Computed values

A sheet of Mo2SeS3 (+1.6% uniaxial strain along a shortest lattice vector, other dimensions held) was studied in PW91 (remark: doubtful), where its direction-averaged hole mass m$_h$ (harmonic mean) equals 0.578 m₀.
Ruddlesden-Popper Sr2SnO4 (I4/mmm) was studied in r²SCAN, where its direction-averaged hole mass m$_h$ (harmonic mean) equals 1.385 m₀.
Within WC, AlAs$_3$Ga$_2$ (P3m1) is found to have a direction-averaged hole mass m$_h$ (harmonic mean) of 0.106 m₀.
ZrSiC2 (P63mc) was studied in GGA-PBE, where its direction-averaged hole mass m$_h$ (harmonic mean) equals 0.219 m₀.
Within GGA-PBE, ErNbO4 (Cmmm) (remark: doubtful) is found to have a direction-averaged hole mass m$_h$ (harmonic mean) of 1.486 m₀.
Within PBE+D3(BJ), HfPtS$_4$ (P2/m) (+1.6% biaxial strain in (001), no Poisson relaxation) is found to have a direction-averaged hole mass m$_h$ (harmonic mean) of 0.608 m₀, an energy relative to the unstrained structure of 3.718 meV atom⁻¹ and an average of the two in-plane principal stresses (tension taken as positive) of 1.806 GPa.
An isolated sheet of As (in-plane uniaxial ε = +1%, ⊥ shortest lattice translation) was studied in DFT-LDA (remark: doubtful: the gap is so narrow that the bands may be inverted), where its direction-averaged hole mass m$_h$ (harmonic mean) equals 0.043 m₀.
Within GGA-PBEsol, Sr2HfZrO6 (C2/m) (remark: doubtful) is found to have a direction-averaged hole mass m$_h$ (harmonic mean) of 2.220 m₀.
Within optB88-vdW, Al3B5N8 (Cm) (-2% uniaxial strain along [100]) is found to have a direction-averaged hole mass m$_h$ (harmonic mean) of 0.772 m₀.
Within GGA-PBEsol, AlGaO$_3$ (Cm) ((100) in-plane biaxial strain of -1.6%) is found to have a direction-averaged hole mass m$_h$ (harmonic mean) of 3.663 m₀, an energy relative to the unstrained structure of 4.606 meV atom⁻¹ and an average of the two in-plane principal stresses (tension taken as positive) of -4.534 GPa.
Within DFT-LDA, MgZnO2 (P3m1) (+1% biaxial strain in the (0001) plane) is found to have a direction-averaged hole mass m$_h$ (harmonic mean) of 0.918 m₀, an energy relative to the unstrained structure of 1.348 meV atom⁻¹ and an average of the two in-plane principal stresses (tension taken as positive) of 1.992 GPa.
Within GGA-PBEsol, ordered BaZr$_{0.5}$Ti$_{0.5}$O$_3$ (P4/mmm) (at a pressure of 8 GPa) is found to have a direction-averaged hole mass m$_h$ (harmonic mean) of 1.192 m₀.
Within GGA-PBEsol, In3AlB2N6 (Cm) is found to have a direction-averaged hole mass m$_h$ (harmonic mean) of 0.386 m₀.
Within r2SCAN+rVV10, O$_4$Pb$_3$Zn (P4mm) (uniaxial strain ε = -0.5% along [100]) is found to have a direction-averaged hole mass m$_h$ (harmonic mean) of 1.514 m₀, an energy relative to the unstrained structure of 0.028 meV atom⁻¹ and a uniaxial tensile stress (negative in compression) of -0.072 GPa.
In$_3$O$_6$Sc (R3) ((0001) in-plane biaxial strain of -0.8%) was studied in GGA-PBE (remark: doubtful), where its direction-averaged hole mass m$_h$ (harmonic mean) equals 2.093 m₀.
ordered Sn$_{0.5}$Ge$_{1.5}$SiN$_4$ (Imm2) (+2% biaxial strain in (001), no Poisson relaxation) was studied in GGA-PBE (remark: doubtful), where its direction-averaged hole mass m$_h$ (harmonic mean) equals 0.942 m₀.